Simulation summary

- adsorbed cyclo-C(CH2CH3)CH2CH2CH2CH2CH2 on the (321) surface of molybdenum: RPBE//rev-vdW-DF2 (remark: the same calculation in rev-vdW-DF2 missed its lab check) formation energy referenced to gas-phase CH4 and H2 7.05 eV
- Rh(C2H5)F3 on Al/Rh-terminated RhAl(110): RPBE//rev-vdW-DF2 (remark: the same calculation in rev-vdW-DF2 missed its lab check) energy of formation from Rh(s), CH4(g), HF(g) and H2(g) 1.30 eV
- ring-C6 adsorbed on Al-terminated Al3Ta(110), ring-C6: a ring of bare carbon atoms: r2SCAN+rVV10//rev-vdW-DF2 (remark: the same calculation in rev-vdW-DF2 missed its lab check) formation energy referenced to gas-phase CH4 and H2 13.43 eV
- CH3N adsorbed on θ-CuAl2(001) with Al termination: r2SCAN+rVV10//rev-vdW-DF2 (remark: the same calculation in rev-vdW-DF2 missed its lab check) energy of formation from CH4(g), NH3(g) and H2(g) -0.32 eV
- interstitial O2 molecule in a-InZnO with In:Zn = 1:1, E_F = E_CBM, with respect to O2(g), site bordering a void, geometry at charge 0: spin-triplet O2, both O atoms without metal bonds: HISS (remark: a learned potential made the glass; not checked against measurements, and a related check on crystals missed; without dispersion; one site in one model) defect formation energy, q = 0 2.81 eV, defect formation energy, q = -1 0.02 eV, defect formation energy, q = -2 -0.30 eV
- Al(Me-amd) adsorbed on Al/Ni-terminated NiAl(110), Me-amd: N,N'-dimethylacetamidinate: RPBE//rev-vdW-DF2 (remark: the same calculation in rev-vdW-DF2 missed its lab check) energy of formation from Al(s), CH4(g), NH3(g) and H2(g) 3.78 eV
- Ru(cyclo[CH2CHCHCHCHCH])(PhEt) adsorbed on Ru(10-15), PhEt: ethylbenzene: r2SCAN+rVV10//rev-vdW-DF2 (remark: the same calculation in rev-vdW-DF2 missed its lab check; some starts fell apart, so it may be short-lived) formation energy relative to Ru(s), CH4(g) and H2(g) 10.69 eV
- F interstitial in amorphous In-Ga-Zn-O (In:Ga:Zn = 3:2:1), averaged across sites, E_F at the CBM, relative to half the F2 energy: r²SCAN (remark: a learned potential made the glass; not checked against measurements) defect formation energy, q = -1 -2.99 eV
- Zr(cyclo[CCHCHCHCH])Cp adsorbed on Si-terminated ZrSi2(021) (axes c < a < b): RPBE//rev-vdW-DF2 (remark: the same calculation in rev-vdW-DF2 missed its lab check) formation energy relative to Zr(s), CH4(g) and H2(g) 10.12 eV
- CH2OH adsorbed at the Ni-terminated (100) face of δ-Ni2Si, with axes b < a < c: RPBE//rev-vdW-DF2 (remark: the same calculation in rev-vdW-DF2 missed its lab check) energy of formation from CH4(g), H2O(g) and H2(g) 1.79 eV
- CH3NHCH2CH adsorbed on Ni/Si-terminated NiSi(111): rev-vdW-DF2 (remark: this method missed its lab check) energy of formation from CH4(g), NH3(g) and H2(g) 1.38 eV
- O interstitial in amorphous In-Ga-Zn-O (In:Ga:Zn = 5:1:3), at a site where it rests at charge 0 as a peroxide ion, with O bonded to Ga at 1.87 Å, In at 2.20 Å, and O bonded to Zn at 1.98 Å, Zn at 2.07 Å, Fermi level at the conduction band minimum, against ½O2: r²SCAN (remark: a learned potential made the glass; not checked against measurements, and a related check on crystals missed; one site in one model) defect formation energy, q = 0 0.98 eV, defect formation energy, q = -2 0.14 eV
- CH3CHC adsorbed on Sc/Si-terminated ScSi(010) (axes c < a < b): r2SCAN+rVV10//rev-vdW-DF2 (remark: the same calculation in rev-vdW-DF2 missed its lab check) formation energy referenced to gas-phase CH4 and H2 3.21 eV
- N on O's site in amorphous InGaZnO4 (cooled at 3 K/ps), at an O site originally bonded to Ga at 1.87 Å, Zn at 2.06 Å, In at 2.12 Å, Fermi level at the conduction band minimum, against ½N2 and ½O2: DD-PBE0 (remark: a learned potential made the glass; not checked against measurements, and a related check on crystals missed; a single hole may be bound too weakly; one site in one model) defect formation energy, q = 0 4.53 eV
- O-site N dopant in amorphous InGaZnO (In/Ga/Zn = 1/2/1), for E_F at the conduction band minimum and ½N2 and ½O2 reservoirs, at the oxygen site formerly bound to gallium at 1.84 and 1.87 Å and zinc at 2.33 Å: HISS (remark: a learned potential made the glass; not checked against measurements, and a related check on crystals missed; a single hole may be bound too weakly; one site in one model) defect formation energy, q = 0 4.53 eV
- Ti(CH2)(CH3)(ads) on TiSi2(021) (C49 structure, Si termination, a < c < b): RPBE//rev-vdW-DF2 (remark: the same calculation in rev-vdW-DF2 missed its lab check) formation energy relative to Ti(s), CH4(g) and H2(g) 0.95 eV
- interstitial H near the interfaces of Hf0.5Zr0.5O2 over SiO2 on Si(001), 1.0 Å into the Si from interface 1, the upper (001) face of Si against SiO2, bonded to 2 Si at charge +1, bonded to 1 Si at charge -1, Fermi level at the VBM of Si, against H2 molecules: r²SCAN (remark: one site in one model; not checked against measurements) formation energy (q = +1) 0.72 eV
- fluorine substituting for oxygen in amorphous indium zinc oxide with In:Zn = 5:1, O site initially coordinated by four In (2.08, 2.13, 2.17, 2.27 Å), Fermi level at the CBM, chemical potentials from ½F2 and ½O2: HSE06 (relaxed in HSE06) (remark: a learned potential made the glass; not checked against measurements; one site in one model; includes a lasting rearrangement of the glass) defect formation energy, q = +1 -1.47 eV
- hydrogen interstitial near the heterointerface of an amorphous HfO2 film on amorphous Al2O3, 0.8 Å from interface 2 in a-Al2O3, bonded to 1 O for q = +1 and to 2 Hf for q = -1, E_F at the VBM of a-HfO2, relative to H2 molecules: r²SCAN (remark: one site in one model; its depth differs with its charge; not checked against measurements) formation energy (q = +1) -2.06 eV
- Al(CH3)F* on W(110): RPBE//rev-vdW-DF2 (remark: the same calculation in rev-vdW-DF2 missed its lab check; some starts fell apart, so it may be short-lived) energy of formation from Al(s), CH4(g), HF(g) and H2(g) -1.62 eV
- C2* on Rh(111): rev-vdW-DF2 (remark: this method missed its lab check) formation energy referenced to gas-phase CH4 and H2 3.52 eV
- O-site F dopant in amorphous InGaZnO (In/Ga/Zn = 2/3/1), for E_F at the conduction band minimum and ½F2 and ½O2 reservoirs, at the oxygen site formerly bound to gallium at 1.84 and 1.87 Å and indium at 2.07 Å: HISS (remark: a learned potential made the glass; not checked against measurements; one site in one model) defect formation energy, q = +1 0.07 eV
- SiCH3* on Si-terminated t-MoSi2(112): RPBE//rev-vdW-DF2 (remark: the same calculation in rev-vdW-DF2 missed its lab check; the surface itself rearranges) energy of formation from CH4(g), SiH4(g) and H2(g) 0.34 eV
- H atom in an interstitial position near the boundary between monoclinic HfO2(001) and amorphous SiO2, 0.5 Å into the amorphous SiO2 from interface 1, bonded to 1 O at charge +1, bonded to 2 Hf at charge -1, Fermi level at the VBM of monoclinic HfO2, against H2 molecules: HSE06 (remark: one site in one model; the H stays a proton, with its electrons on the stack's own atoms; not checked against measurements) formation energy (q = 0) 1.59 eV